Calculated properties

r²SCAN+rVV10 with HSE06 band edges gives CuZn(110) on LaAlO3(10−14) (rhombohedral perovskite structure) an electron barrier of 1.62 eV.
r²SCAN+rVV10 with HSE06 band edges predicts that CuZn(110) on AlF3(10−10) (rhombohedral trifluoride structure) has an electron barrier of 2.55 eV.
r²SCAN+rVV10 predicts that a film of β-W(100) on SiC(100) (F-43m) has a shortest distance across of 2.04 Å.
r²SCAN+rVV10 predicts that a film of orthorhombic Sr₃GeO(010) on hexagonal CdS(11-20) has a work of separation of 1.21 J/m², a shortest distance across of 2.23 Å and an interface dipole of -2.83 eV.
r²SCAN+rVV10 predicts that a film of cubic CoSi₂(110) on cubic YPt₃(100), lattice match 3 has a work of separation of 4.11 J/m², a shortest distance across of 2.27 Å and a contact potential of -0.381 eV.
HSE06 with spin-orbit coupling where it matters, at 300 K gives AsBaFZn (P4/nmm, no. 129) a density-of-states mass of the holes in HSE06 of 1.19 mₑ.
r²SCAN+rVV10 predicts that a film of cubic Laves phase YPt₂(100) on orthorhombic Pd₂B(101) has a work of separation of 3.43 J/m², a shortest distance across of 2.13 Å and a contact potential of -1.68 eV.
r²SCAN+rVV10 with HSE06 band edges gives the monoclinic PbTi₃O₇(001)/cubic Si(111) heterojunction a valence offset (film less substrate) of -2.36 eV and a conduction offset (film less substrate) of -0.186 eV.